Q: What does r²SCAN give for V_O with added N near the a-Al2O3/a-In3GaZn2O8 interface (6.7 Å into the amorphous In3GaZn2O8 from interface 2) (remark: one site in one model; one charge is only metastable; the glass itself may hold the carrier; includes a wider rearrangement of the stack; an unsure charge correction; its depth differs with its charge; the same calculation in HSE06 missed its lab check)?
A: The transition level above valence band of amorphous In3GaZn2O8 (+5/+4) is -0.03 eV.

Q: What does TASK give for Cu substituting for In near the a-HfO2/a-In3GaZn2O8 interface (0.6 Å into the amorphous In3GaZn2O8 from interface 2, at a site bonded to 6 O) (remark: one site in one model; one charge is only metastable; the glass itself may hold the carrier)?
A: The transition level above valence band of amorphous In3GaZn2O8 (-1/-2) is 2.78 eV.